DFT results

formula & symmetry & system & method & remark & Eb (positive if bound) [eV] \\
\hline
Cu & Fm-3m & F-S pair (F on Cu's site and S on Cu's site), 108-site cell, d_pair = 3.74 Å, site-to-site distance 4.37 Å, 2 host neighbors in common & RPBE on rescaled r2SCAN geometries & the same calculation in r2SCAN missed its lab check on indium's pairs in Cu and Ag & 0.013 \\